Computed values

With HSE06-D3(BJ)//r2SCAN+rVV10, we obtain for the reaction N-SiH2Cl* + N → N-SiHCl* + NH (hydrogen abstraction by a radical; following N-H* + SiH2Cl2 → N-SiH2Cl* + HCl; the grafted Si is bonded to one NH of the surface) on β-Si<sub>3</sub>N<sub>4</sub>(0001) surface with 6.0 NH<sub>2</sub>/nm² and 6.0 NH/nm² (1.50 nm² cell) (remark: not checked against measurements) an activation energy from the adsorbed state of 0.49 eV, a ΔE‡ relative to separated reactants of 0.41 eV, a reverse barrier from the adsorbed products of 0.34 eV and an overall energy barrier including desorption (largest rise from any state to a subsequent one) of 0.49 eV.
With r2SCAN+rVV10, we obtain for the etch step (*Si)SiF3 + Br(g) → *Si• + SiBrF3(g) (Br• breaking the last Si-Si back bond; once the site has reacted with 2 F2) on Si(111) covered by 1 ML F (one per top Si atom) (1.15 nm² cell) (remark: this method missed its lab check on barriers; an adsorbed atom starts beneath the surface; semilocal DFT tends to lower or remove radicals' barriers) an activation energy from the adsorbed state of 0.27 eV, a reverse barrier from the adsorbed products of 2.67 eV and an overall barrier including desorption (largest rise from any state to a later one) of 0.41 eV.
Calculations on the reaction O-H* + AlEt3 → O-AlEt2* + C2H6 (first ligand exchange) on hydroxylated m-HfO<sub>2</sub>(001) with 7.6 bridging OH per nm² (1.06 nm² cell) with HSE06-D3(BJ)//r2SCAN+rVV10 (remark: r2SCAN+rVV10 missed its lab check on barriers) yield an activation energy from the adsorbed state of 0.35 eV, a ΔE‡ relative to separated reactants of -1.73 eV, a reverse barrier from the adsorbed products of 1.05 eV and an overall energy barrier including desorption (largest rise from any state to a subsequent one) of 0.35 eV.
Calculations on the etch step *Ta + *OH + HF(g) → *Ta-F + H2O(g) (HF turning OH into H2O) on Ta<sub>2</sub>O<sub>5</sub> (amorphous, OH surface density 4.7/nm²) (at a site with one Ta that starts bonded to O at 1.90, O at 1.90, O at 1.90, O at 2.04, O at 2.09 and O at 2.10 Å, 1.27 nm² cell) with rev-vdW-DF2//r2SCAN+rVV10 (remark: not checked against measurements; a higher saddle may lie on the way; one patch of a glass that a learned potential made; other bonds change too; the saddle covers only a later part of the step; the surface is metastable, as it has a lower form) yield an activation energy from the adsorbed state of 0.53 eV.
Calculations on the reaction Ga(CH3)3(g) → Ga(CH3)2* + CH3* (dissociative adsorption) at the two atoms of one dimer (bare As and bare As) on AlAs (001) (clean, c(4x4) beta reconstruction) (the dimer is the middle one of its block, 1.28 nm² cell) with r2SCAN+rVV10 (remark: this method missed its lab check on barriers; a lower path may exist) yield an activation energy from the adsorbed state of 1.37 eV, an apparent activation energy (TS relative to the separated reactants) of 0.76 eV, a reverse activation barrier E<sub>a</sub>(rev) of 1.94 eV and an effective energy barrier (largest climb from any state to any later state on the path) of 1.37 eV.
With HSE06-D3(BJ)//r2SCAN+rVV10 with a ωB97M-V cluster correction, we obtain for the etch step (*O)SiF3 + HF(g) + H2O(g) → *OH + H2O(g) + SiF4(g) (HF breaking the last Si-O back bond, with H2O as the proton's relay; once the site has reacted with 2 HF) on NH<sub>2</sub>-terminated α-cristobalite SiO<sub>2</sub>(101) at 4.9 NH<sub>2</sub> nm⁻² (1.63 nm² cell) (remark: r2SCAN+rVV10 missed its lab check on barriers; a higher saddle may lie on the way; a lower path may exist; a proton is already shared or passed in the adsorbed state; the saddle covers only a later part of the step; the surface is metastable, as it has a lower form) an activation energy from the adsorbed state of 0.85 eV.
With r2SCAN+rVV10, we obtain for the etch step (*NH)(*O)Si(OH)2 + H2O(g) → (*NH)Si(OH)3 + *OH (H2O breaking the Si-O back bond; once the site has reacted with 1 H2O) on amorphous Si2N2O with 1.7 NH2, 3.4 OH and 3.4 NH per nm² (at the Si that starts bonded to O at 1.62, O at 1.63, O at 1.66 and N at 1.71 Å, whose 1.66 Å bond breaks, 1.18 nm² cell) (remark: this method missed its lab check on barriers; its edge-sharing tetrahedra may be unusually reactive; one patch of a glass that a learned potential made; one site of one small amorphous model; the surface is metastable, as it has a lower form) an activation energy from the adsorbed state of 2.04 eV, an E(TS) − E(separated reactants) of 1.29 eV, a backward barrier of 1.17 eV and an overall reaction barrier, taken as the greatest climb from any state to one after it of 2.04 eV.
With HSE06-D3(BJ)//r2SCAN+rVV10 with a ωB97M-V cluster correction, we obtain for the etch step (*Ge)(*GeH)2Ge(CH3) + H2O(g) → (*Ge)(*GeH)Ge(CH3)(OH) + *GeH2 (H2O breaking the Ge-Ge chain bond) on Ge(110) with a monolayer of H (one on each outermost Ge atom) (1.36 nm² cell) (remark: r2SCAN+rVV10 missed its lab check on barriers; a higher saddle may lie on the way; the saddle covers only part of the step) an activation energy from the adsorbed state of 2.52 eV, an E(TS) − E(separated reactants) of 2.35 eV and a backward barrier of 0.90 eV.
With rev-vdW-DF2//r2SCAN+rVV10, we obtain for the ligand transfer F* + HCOOH → HCOO* + HF, which hands HCOO to a top Al atom (originally bonded to 4 F and 2 O) on AlOF in amorphous form (1.39 nm² cell) (remark: r2SCAN+rVV10 missed its lab check on barriers; a higher saddle may lie on the way; one site of one small amorphous model; other bonds change too; the barrier may be largely the molecule's release from another site; the starting site has a lower form) an activation energy from the adsorbed state of 2.32 eV.
Calculations on the ligand transfer F* + SiCl(CH3)3 → Cl* + SiF(CH3)3, which hands Cl to a top Ga atom (originally bonded to 3 F and 2 O) on fluorinated β-phase Ga<sub>2</sub>O<sub>3</sub>(010) with 11.6 F per square nanometre (1.37 nm² cell) with rev-vdW-DF2//r2SCAN+rVV10 (remark: r2SCAN+rVV10 missed its lab check on barriers; the surface is metastable, as it has a lower form) yield an activation energy from the adsorbed state of 0.66 eV, an energy of the transition state relative to the isolated reactants of -0.18 eV and a reverse barrier from the adsorbed products of 1.24 eV.
With RPBE//r2SCAN+rVV10, we obtain for the ligand transfer F* + Zn(C2H5)2 → C2H5* + ZnF(C2H5), which hands C2H5 to a top Al atom (originally bonded to 2 O and 2 F) on F-covered amorphous Al<sub>2</sub>O<sub>3</sub> (7.2 F atoms/nm²) (1.11 nm² cell) (remark: r2SCAN+rVV10 missed its lab check on barriers; one patch of a glass that a learned potential made; the surface is metastable, as it has a lower form) an activation energy from the adsorbed state of 0.25 eV, an energy of the transition state relative to the isolated reactants of 0.64 eV and a reverse barrier from the adsorbed products of 0.22 eV.
With r2SCAN+rVV10, we obtain for the etch step (*Ge)(*Si)Ge(OH)2 + H2O(g) + H2O(g) → (*Ge)Ge(OH)3 + *SiH + H2O(g) (H2O breaking the Ge-Si back bond, with a second H2O as the proton's relay; once the site has reacted with 1 H2O) on H-terminated Si<sub>0.5</sub>Ge<sub>0.5</sub>(100)-(2×1) with one H per dimer atom (at the Ge that starts bonded to O at 1.79, O at 1.80, Si at 2.40 and Ge at 2.44 Å, whose 2.40 Å bond breaks, 1.22 nm² cell) (remark: this method missed its lab check on barriers; a lower path may exist; one random arrangement of the alloy) an activation energy from the adsorbed state of 2.20 eV, an E(TS) − E(separated reactants) of 1.13 eV and a reverse barrier from the adsorbed products of 1.45 eV.
Calculations on the reaction OH* + EtOH → OEt* + H2O (surface group's replacement) on hydroxylated bixbyite In2O3(111), with 3.4 bridging OH per nm² (1.78 nm² cell) with r2SCAN+rVV10 (remark: not checked against measurements; the barrier may be largely the molecule's release from another site) yield an activation energy from the adsorbed state of 0.48 eV, an apparent activation energy (TS relative to the separated reactants) of -0.82 eV, a backward barrier from an intermediate of 0.25 eV and an overall energy barrier including desorption (largest rise from any state to a later one) of 1.14 eV.
With rev-vdW-DF2 on r2SCAN+rVV10 geometries, we obtain for the reaction Hf-O + H2 → Hf-H + H-O of one molecule with one Hf-O bond in amorphous Hf<sub>2</sub>Si<sub>2</sub>O<sub>5</sub>N<sub>2</sub> network (at one 2.11 Å bond picked as typical, with the attacked Hf bonded to 4 O and 2 N, and the leaving O to 1 Si and 2 Hf at angles of 97° and 100° to the bond) (remark: barely checked against measurements; a learned potential made the glass; other bonds change too; probably about 0.2 eV too low, to judge by coupled cluster on molecules; the search is unsure in glasses with a metal; includes the molecule's move from another atom, where it may react more easily) an activation energy relative to the molecule's lowest-energy state next to the bond of 2.02 eV.
With RPBE//r2SCAN+rVV10, we obtain for the reaction B(C2H5)3(g) → B(C2H5)2* + C2H5* (dissociative adsorption; B(C2H5)2 goes to the N atom and C2H5 to the Ga atom) at two top atoms that face each other across a trough (bare Ga and bare N) on unpassivated clean GaN(10-10) surface (1.32 nm² cell) (remark: r2SCAN+rVV10 missed its lab check on barriers) an activation energy from the adsorbed state of 0.60 eV, an apparent activation energy (TS relative to the separated reactants) of 0.84 eV, a reverse activation barrier E<sub>a</sub>(rev) of 0.98 eV and an effective energy barrier (largest climb from any state to any later state on the path) of 0.84 eV.
With r2SCAN+rVV10, we obtain for the reaction W(CO)6 → W(CO)5* + CO* (dissociative adsorption) on clean (100) surface of TiN (1.16 nm² cell) (remark: this method missed its lab check on barriers; a higher saddle may lie on the way; its electronic state is in doubt; the saddle covers only a later part of the step; the saddle may be that of another motion) a barrier height with respect to the start of the path of 0.05 eV, an apparent activation energy (TS relative to the separated reactants) of -1.91 eV and an effective energy barrier (largest climb from any state to any later state on the path) of 0.05 eV.